Computed values

Task: estimate the r2SCAN+rVV10 result for Fe6AlGe (P4/mmm, tetragonal).
Answer: D(E) averaged from about 0.2 eV below to about 0.2 eV above E_F 0.428 states/eV per atom, spin polarization ratio near the Fermi energy 11.29 % and maximum site-projected spin moment 2.642 Bohr magnetons

Q: What does DFT (r2SCAN) give for Ta2N (P-31m) (-1.5% biaxial strain in the (0001) plane)?
A: The D(E) averaged from about 0.2 eV below to about 0.2 eV above E_F is 0.326 states/eV per atom and the average in-plane normal stress (+ tensile, − compressive) is -7.339 GPa.

Task: estimate the DFT (PBEsol) result for Mn5Ge (P-62m, hexagonal).
Answer: D(E) averaged from about 0.2 eV below to about 0.2 eV above E_F 0.936 states/eV per atom, G_VRH 95.22 GPa, Hill-averaged Young's modulus 256.9 GPa, elastic stiffness coefficient c11 428.0 GPa, elastic stiffness coefficient c12 263.0 GPa and elastic stiffness coefficient c13 170.4 GPa

Task: estimate the DFT-LDA result for ordered Ge1.5Si1.5C (Pmm2, orthorhombic).
Answer: D(E) averaged from about 0.2 eV below to about 0.2 eV above E_F 0.053 states/eV per atom

Task: estimate the DFT (r2SCAN) result for FeAu4Cu3 (Pmmm, orthorhombic).
Answer: D(E) averaged from about 0.2 eV below to about 0.2 eV above E_F 0.348 states/eV per atom, spin polarization ratio near the Fermi energy -29.57 % and maximum site-projected spin moment 3.211 Bohr magnetons

Q: What does hybrid DFT (HSE06) give for SmRuGe (P4/nmm, tetragonal)?
A: The D(E) averaged from about 0.2 eV below to about 0.2 eV above E_F is 0.306 states/eV per atom, the spin polarization ratio near the Fermi energy is 70.11 % and the maximum site-projected spin moment is 5.809 Bohr magnetons.

Q: What does hybrid DFT (HSE06) give for PtCu2Al3 (P4/mmm, tetragonal)?
A: The D(E) averaged from about 0.2 eV below to about 0.2 eV above E_F is 0.188 states/eV per atom.

Task: estimate the LAK result for TiMnSb (P4/nmm) (+3.38% shear strain between [001] and [100]).
Answer: D(E) averaged from about 0.2 eV below to about 0.2 eV above E_F 0.413 states/eV per atom